Compound & Symmetry & System & Theory & Remark & Formation energy E_f [eV] \\
\hline
V7Ge & I4/mmm & neutral Ge vacancy, 32-atom cell, Ge-rich & PET-OMAD-S (machine-learned potential) & - & 3.7 \\
Cd5PbS2Se4 & Cm, No. 8 & neutral H interstitial defect, 36-atom cell, from the pure elements & GAM & doubtful: it includes the strain energy of another functional's geometry & 1.3 \\
Zr6NO & R-3, No. 148 & neutral O vacancy, 32-atom cell, from the pure elements & SevenNet-l3i5 (machine-learned potential) & - & 5.3 \\
AlNiTi2 & P4/mmm, No. 123 & neutral Ni vacancy, 32-atom cell, from the pure elements & mBEEF & doubtful: it includes the strain energy of another functional's geometry & 1.8 \\
MnLiSb & P4/nmm, No. 129 & neutral H interstitial defect, 24-atom cell, from the pure elements & HSE06 & doubtful: it includes the strain energy of another functional's geometry & 1.1 \\
SnIn2CaO6 & R3, No. 146 & neutral H interstitial defect, 30-atom cell, from the pure elements & r²SCAN & - & 1.2 \\
In8As3Sb5 & R3m, No. 160 & neutral In vacancy (site 6 of 8), 48-atom cell, from the pure elements & r²SCAN+D3(BJ)-ATM & doubtful: it includes the strain energy of another functional's geometry & 2.7 \\
Zn3Cd2S3Se2 & Cm, No. 8 & neutral S vacancy (next to 1 Cd and 3 Zn), 30-atom cell, from the pure elements & PBEsol & - & 3.2 \\